First-principles data

Q: What does DD-PBE0 on HSE06 geometries give for the (S_O–V_O) defect complex in monoclinic HfO2 (charge -1, spin 1/2, on the O site with 3 Hf at a mean 2.08 Å and the O site with 3 Hf at a mean 2.08 Å, about C1 symmetry, nucleus: Hf with 7 O at 2.05 to 2.24 Å, 3.49 Å from the atom with the most spin) (remark: hardly checked against measurements for such a metal; this charge is never the stable one; the orbital term is left out, and may be large; the isotropic part lacks core polarization)?
A: The A_iso(¹⁷⁷Hf) is 12.3 MHz and the axial part (A∥ − A_iso)/2 of the ¹⁷⁷Hf hyperfine tensor is -0.35 MHz.